harmonic transition-state theory on r2SCAN+rVV10//rev-vdW-DF2 run on the reaction CH3CH(CH3)OH* → CH3CH(CH3)O* + H* on Ru(0001) precovered with 11.8 F per nm², 1.02 nm² cell (remark: the same calculation in rev-vdW-DF2 missed its lab check on clean surfaces' barriers; may be too fast, as any rise to the separated fragments isn't counted) finished: lg(k_fwd/s⁻¹) at 200 °C = -8.6, lg(k_fwd/s⁻¹) at 300 °C = -4.7, lg(k_fwd/s⁻¹) at 400 °C = -2.0, log10 of the reactive sticking coefficient at 300 °C, neglecting site blocking by the layer = -8.4